DFT results

h-BN (space group P63/mmc), Ir on B's site by G0W0 from r2SCAN + r2SCAN+rVV10 relaxation energies (remark: spin-orbit coupling matters here, and is left out; less sure for a partly filled d or f shell; an unsure finite-size correction; the host's gap may be too narrow; not converged with the cell's size; not checked against measurements) -> ε(2+/+) − E_v 0.46 eV
germanium-I, H interstitial (H_i), ground-state structure at each charge state q by DD-r2SCAN -> ε(+/-) − E_v 0.38 eV, pressure coefficient of the energy separation from the VBM up to the (+1/-1) level -25 meV/GPa, d(E_C − E_T)/dp, +1/-1 level 73 meV/GPa
wurtzite GaN (space group P63mc), La on Ga's site by DFT-HSE06 (remark: less sure for a partly filled d or f shell; a charge may not be stable; the host's gap may be too narrow) -> ε(+/0) − E_v 0.06 eV, E_c − ε(+/0) 3.15 eV
B-Ta2O5 (space group C2/c), Rh on Ta's site by r2SCAN with HSE06 band edges (remark: not converged with the cell's size; a charge may not be stable; less sure for a partly filled d or f shell; the carriers may be the host's own; the host's gap is unsure) -> ε(4+/3+) − E_v 0.19 eV, E_c − ε(4+/3+) 4.55 eV
O on As's site in free-standing monolayer arsenene (buckled honeycomb) by DFT-HSE06 (remark: a charge is only barely stable; such values missed their lab check) -> ε(+/0) − E_v 0.06 eV, E_c − ε(+/0) 2.22 eV, position of the +1/0 defect transition level relative to E_vac -5.80 eV
Ru atom inserted into amorphous SiOCN containing 11% H, lowest-energy site per supercell, averaged over supercells by PBEsol on r2SCAN geometries (remark: not checked against measurements; the glass is a bond-switching model; this method may prefer other sites) -> ε(+/0) − E_v 0.83 eV, ε(0/-) − E_v 2.54 eV
Mn on Zr's site in free-standing monolayer 1T-ZrSe2 by r2SCAN+rVV10 + spin-orbit coupling (remark: such values missed their lab check) -> ε(0/-) − E_v 0.36 eV, E_c − ε(0/-) 0.33 eV, position of the 0/-1 defect transition level relative to E_vac -5.48 eV, ε(-/2-) − E_v 0.80 eV, E_c − ε(-/2-) -0.11 eV, position of the -1/-2 defect transition level relative to E_vac -5.03 eV
beta-silicon nitride, B dopant on a Si site (B_Si), μ_tot(q = 0) = 1 μB, μ_tot(q = -1) = 0 μB by HISS (remark: this method missed its lab check) -> ε(0/-) − E_v 1.28 eV, E_c − ε(0/-) 5.35 eV
ZrO2 (zirconium dioxide) (space group P42/nmc), Sr dopant on a Zr site (Sr_Zr) by DD-RSH-CAM -> ε(0/2-) − E_v 2.24 eV, E_c − ε(0/2-) 4.43 eV
wurtzite cadmium selenide (space group P63mc), As dopant on a Se site (As_Se) by r2SCAN+rVV10 with HSE06 band edges (remark: spin-orbit coupling matters here, and is left out; this method missed its lab check) -> ε(0/-) − E_v 0.63 eV, E_c − ε(0/-) 0.95 eV [experiment: CdSe (P63mc): defect level above the valence band 750 meV, or 0.75 eV (for As, acceptor)]
Al7InN8 (space group Cm), Mo dopant on an In site (Mo_In), chemically ordered alloy by DFT-HSE06 (remark: less sure for a partly filled d or f shell; the host's gap may be too narrow) -> ε(3+/2+) − E_v 1.02 eV, E_c − ε(3+/2+) 3.53 eV, ε(2+/+) − E_v 1.66 eV, E_c − ε(2+/+) 2.89 eV, ε(+/0) − E_v 3.65 eV, E_c − ε(+/0) 0.90 eV
Ru on Mo's site in free-standing monolayer 2H-MoTe2 by dielectric-dependent range-separated hybrid r2SCAN (remark: a charge is only barely stable; such values missed their lab check) -> ε(2+/+) − E_v 0.05 eV, E_c − ε(2+/+) 1.86 eV, position of the +2/+1 defect transition level relative to E_vac -5.35 eV